hydroxylated monoclinic HfO2(-111), with 2.3 terminal OH and 2.3 bridging OH per nm², reaction O-H* + Ru(EtCp)2 → O-Ru(EtCp)* + EtCpH (Ru(EtCp)2 = bis(ethylcyclopentadienyl)ruthenium) at a full inhibitor layer of (dimethylamino)trimethylsilane (bound by SiMe3(NMe2) + H* → SiC3H9* + C2H7N; 3.1 per nm²), 1.31 nm² cell, gas at 10 Pa; transition-state theory on ωB97M-V//r²SCAN+rVV10 (remark: not checked against measurements; crowded by its periodic images; from a constrained structure, not a true saddle; with estimated vibrations); log10 of the forward rate constant from the adsorbed state (s⁻¹) at 250 °C -48.8